DFT results

At the r²SCAN+rVV10 level, orthorhombic LuO3 [#63] (+1% biaxial strain parallel to (001)) shows a mean atomic volume of 11.1 A^3/atom.
According to PET-OMat-S (machine-learned potential), B20 PtAl [P213] has a mean atomic volume of 14.8 A^3/atom.
At the SOGGA level, orthorhombic Cu2GeS3 [#44] (+2.4% uniaxial deformation along [001]) shows a mean atomic volume of 17.8 A^3/atom.
At the optB88-vdW level, hexagonal AlC2Ti [#187] shows a mean atomic volume of 11.8 A^3/atom.